DFT results

With r2SCAN+D4, we obtain for Bi4As2Te3 (P-3m1, no. 164) a formation energy per atom of -0.11 eV atom⁻¹.

Measurements on VO(OH) (montroseite, Pnma) find a density of 4 g/cm³. With r2SCAN+U, we obtain for VO(OH) (Pc, no. 7) a ρ of 4.19 g/cc and a ΔE vs. competing phases of 13 meV per atom.